the first intermediate in the aqueous cleavage of the Si-N bond of Si(OH)3-NHSi(CH3)3 (a cluster model of SiCN) by F⁻ (3 further explicit waters, etchant at 1 mol/L, associative path; at this point: adduct) was studied in ωB97M-V/SMD//B3LYP-D4, where its Wiberg bond index of the Si–N bond to the leaving group equals 0.71, its IAO partial charge of the central Si equals 1.86 e, its IAO partial charge of the leaving nitrogen atom equals -1.16 e and its Si-F Wiberg bond order (new bond) equals 0.45.
the second intermediate in the aqueous cleavage of the Si-N bond of SiCl(OH)2-NHSiH3 (a cluster model of nitride with leftover Cl) by HF (3 further explicit waters, etchant at 1 mol/L, associative path; at this point: adduct) was studied in ωB97M-V/SMD//B3LYP-D4, where its Wiberg bond index of the Si–N bond to the leaving group equals 0.43, its IAO partial charge of the central Si equals 1.79 e, its IAO partial charge of the leaving nitrogen atom equals -0.94 e and its Si-F Wiberg bond order (new bond) equals 0.59.
the first intermediate of Si-N bond cleavage by NH3 in the silicon nitride cluster model Si(NH2)3-NHSiH3 in water (3 further explicit waters, etchant at 1 mol/L, associative path; at this point: adduct) was studied in ωB97M-V/SMD//B3LYP-D4, where its Wiberg bond index of the Si–N bond to the leaving group equals 0.74, its IAO partial charge of the central Si equals 1.68 e and its IAO partial charge of the leaving nitrogen atom equals -1.17 e.
the third intermediate in the aqueous cleavage of the Si-N bond of SiF3-N(SiH3)2 (a cluster model of silicon nitride) by water (helped by H2PO4⁻) (3 further explicit waters, etchant at 1 mol/L, associative path; at this point: adduct) was studied in ωB97M-V/SMD//B3LYP-D4, where its Wiberg bond index of the Si–N bond to the leaving group equals 0.70, its IAO partial charge of the central Si equals 1.94 e, its IAO partial charge of the leaving nitrogen atom equals -1.33 e and its Si-O Wiberg bond order (new bond) equals 0.71.
the fifth transition state in the aqueous cleavage of the Si-N bond of Si(NH2)2F-NHSiH3 (a cluster model of silicon nitride) by H2O2 (keeping its O-O bond) (3 further explicit waters, etchant at 1 mol/L, associative path; at this point: Si-O forms) was studied in ωB97M-V/SMD//B3LYP-D4, where its Wiberg bond index of the Si–N bond to the leaving group equals 0.74, its IAO partial charge of the central Si equals 1.85 e, its IAO partial charge of the leaving nitrogen atom equals -1.21 e and its Wiberg bond index of the forming Si–O bond equals 0.06.
the third transition state in the aqueous cleavage of the Si-N bond of Si(NH2)3-N(SiH3)2 (a cluster model of silicon nitride) by HF (3 further explicit waters, etchant at 1 mol/L, associative path; at this point: Si-O forms) was studied in ωB97M-V/SMD//B3LYP-D4, where its Wiberg bond index of the Si–N bond to the leaving group equals 0.66, its IAO partial charge of the central Si equals 1.77 e, its IAO partial charge of the leaving nitrogen atom equals -1.34 e and its Wiberg bond index of the forming Si–O bond equals 0.11.
Within ωB97M-V/SMD//B3LYP-D4, the first transition state in the aqueous cleavage of the Si-N bond of Si(OSi(OH)3)(OH)2-NHSiH3 (a cluster model of nitride with silica on it) by OH⁻ (3 further explicit waters, etchant at 1 mol/L, associative path; at this point: Si-O forms and H transfer) is found to have a Wiberg bond index of the Si–N bond to the leaving group of 0.76, an IAO partial charge of the central Si of 1.82 e, an IAO partial charge of the leaving nitrogen atom of -1.18 e and a Wiberg bond index of the forming Si–O bond of 0.40.
the seventh transition state in the aqueous cleavage of the Si-N bond of Si(NH2)2(OH)-N(SiH3)2 (a cluster model of silicon nitride) by water (helped by H3PO4) (3 further explicit waters, etchant at 1 mol/L, associative path; at this point: H transfer) was studied in ωB97M-V/SMD//B3LYP-D4, where its Wiberg bond index of the Si–N bond to the leaving group equals 0.56, its IAO partial charge of the central Si equals 1.74 e and its IAO partial charge of the leaving nitrogen atom equals -1.28 e.
the second transition state in the aqueous cleavage of the Si-N bond of Si(OSiH3)2(OH)-NHSiH3 (a cluster model of silicon oxynitride) by HF (3 further explicit waters, etchant at 1 mol/L, associative path; at this point: H transfer) was studied in ωB97M-V/SMD//B3LYP-D4, where its Wiberg bond index of the Si–N bond to the leaving group equals 0.62, its IAO partial charge of the central Si equals 1.87 e and its IAO partial charge of the leaving nitrogen atom equals -1.08 e.
Within ωB97M-V/SMD//B3LYP-D4, the intermediate in the aqueous cleavage of the Si-N bond of SiH(OH)2-NHSiH3 (a cluster model of silicon nitride) by HF (3 further explicit waters, etchant at 1 mol/L, associative path; at this point: adduct) is found to have a Wiberg bond index of the Si–N bond to the leaving group of 0.37, an IAO partial charge of the central Si of 1.66 e, an IAO partial charge of the leaving nitrogen atom of -0.95 e and a Si-F Wiberg bond order (new bond) of 0.51.
Within ωB97M-V/SMD//B3LYP-D4, the second intermediate in the aqueous cleavage of the Si-N bond of Si(NH2)3-NHSiH3 (a cluster model of silicon nitride) by H2PO4⁻ (3 further explicit waters, etchant at 1 mol/L, associative path; at this point: adduct) is found to have a Wiberg bond index of the Si–N bond to the leaving group of 0.42, an IAO partial charge of the central Si of 1.73 e, an IAO partial charge of the leaving nitrogen atom of -0.93 e and a Si-O Wiberg bond order (new bond) of 0.66.